When V5Pd (space group Cmmm) is calculated with HSE06 hybrid DFT, the lowest optical phonon frequency at Γ (imaginary shown as negative) is 151.5 1/cm.